Simulation summary

| Crystal | Symmetry | System | measured | Method | Result |
|---|---|---|---|---|---|
| willemite-II Si<sub>3</sub>N<sub>4</sub> | #220 | -1.5% [111] uniaxial strain | Si3N4 (amorphous): electron mass = 0.5 m_e (film, approximate value) | GFN1-xTB (tight binding) | effective mass of electrons 0.77 mₑ |
| barium calcium hafnium oxide Ba<sub>7</sub>CaHf<sub>8</sub>O<sub>24</sub> | #221 | - | - | PBEsol | calculated direct gap E<sub>g</sub>,dir 3.447 eV |
| sodium strontium osmium sulfide NaSr<sub>2</sub>OsS<sub>6</sub> | #225 | pressure: 3 GPa | - | MACE-MPA-0 (machine-learned potential) | atomic volume 23 A^3/atom |
| Al<sub>2</sub>O<sub>2</sub>Se | #139 | - | - | PBE | atomic volume 13 A^3/atom |